Simulation summary

formula & symmetry & case & theory & remark & result \\
\hline
GaS$_2$V & R$\bar{3}$m, rhombohedral & - & PET-OMAD-S (machine-learned potential) & - & elastic constant C$_{11}$ 115.0 GPa; elastic constant C$_{12}$ 40.02 GPa; elastic constant C$_{13}$ 16.29 GPa; elastic constant C$_{33}$ 106.9 GPa; elastic constant C$_{44}$ -6.05 GPa \\
Mg$_7$PbS$_6$Se$_2$ & P3m1, trigonal & - & SevenNet-l3i5 (machine-learned potential) & - & elastic constant C$_{11}$ 70.84 GPa; elastic constant C$_{12}$ 39.02 GPa; elastic constant C$_{13}$ 33.87 GPa; elastic constant C$_{33}$ 85.38 GPa; elastic constant C$_{44}$ -2.71 GPa \\
Ag$_3$F$_7$Zn$_2$ & I4/mmm, tetragonal & - & PET-MAD-S 1.6 (machine-learned potential) & - & elastic constant C$_{11}$ 127.1 GPa; elastic constant C$_{12}$ 57.18 GPa; elastic constant C$_{13}$ 68.77 GPa; elastic constant C$_{33}$ 120.3 GPa; elastic constant C$_{44}$ -16.92 GPa \\
Zr2Nb5 & I4/mmm & - & SevenNet-0 (machine-learned potential) & - & elastic constant C$_{11}$ 172.0 GPa; elastic constant C$_{12}$ 129.3 GPa; elastic constant C$_{13}$ 128.7 GPa; elastic constant C$_{33}$ 151.2 GPa; elastic constant C$_{44}$ -3.03 GPa \\
CaCrH$_6$ & R$\bar{3}$, rhombohedral & - & HSE06 & doubtful: the cell is unstable against strain in DFT & elastic constant C$_{11}$ 81.92 GPa; elastic constant C$_{12}$ 16.31 GPa; elastic constant C$_{13}$ 26.16 GPa; elastic constant C$_{33}$ 48.89 GPa; elastic constant C$_{44}$ -13.53 GPa \\
AgCuIn$_2$Ni$_2$ & P$\bar{6}$m2, hexagonal & - & GGA-PBEsol & doubtful: the cell is unstable against strain in DFT & elastic constant C$_{11}$ 153.5 GPa; elastic constant C$_{12}$ 203.2 GPa; elastic constant C$_{13}$ 50.69 GPa; elastic constant C$_{33}$ 263.1 GPa; elastic constant C$_{44}$ 14.64 GPa \\
CoCuIrW & F$\bar{4}$3m, cubic & - & MACE-MPA-0 (machine-learned potential) & - & elastic constant C$_{11}$ 210.9 GPa; elastic constant C$_{12}$ 270.6 GPa; elastic constant C$_{44}$ 138.2 GPa \\
CTa$_6$ & P$\bar{3}$1m, trigonal & - & GGA-PBEsol & doubtful: the cell is unstable against strain in DFT & elastic constant C$_{11}$ -6.84 GPa; elastic constant C$_{12}$ 522.4 GPa; elastic constant C$_{13}$ 152.4 GPa; elastic constant C$_{33}$ 353.8 GPa; elastic constant C$_{44}$ -66.19 GPa \\
TaAg2 & P6422 & - & PET-MAD-S 1.6 (machine-learned potential) & - & elastic constant C$_{11}$ 256.8 GPa; elastic constant C$_{12}$ 135.2 GPa; elastic constant C$_{13}$ 100.7 GPa; elastic constant C$_{33}$ 252.8 GPa; elastic constant C$_{44}$ -251.8 GPa \\
NbFe3 & Pm-3m & on the lattice of VFe3 & r²SCAN & doubtful & elastic constant C$_{11}$ 126.4 GPa; elastic constant C$_{12}$ 315.0 GPa; elastic constant C$_{44}$ -75.04 GPa \\
silver bismuth telluride (AgBiTe$_2$) & I$\bar{4}$2d, tetragonal & - & GGA-PBEsol & doubtful: the cell is unstable against strain in DFT & elastic constant C$_{11}$ 42.78 GPa; elastic constant C$_{12}$ 38.05 GPa; elastic constant C$_{13}$ 37.95 GPa; elastic constant C$_{33}$ 45.40 GPa; elastic constant C$_{44}$ -13.59 GPa \\
IrNi$_3$Si$_2$ & P$\bar{6}$m2, hexagonal & - & PET-OMat-S (machine-learned potential) & - & elastic constant C$_{11}$ 242.7 GPa; elastic constant C$_{12}$ 319.3 GPa; elastic constant C$_{13}$ 134.4 GPa; elastic constant C$_{33}$ 279.9 GPa; elastic constant C$_{44}$ 21.86 GPa \\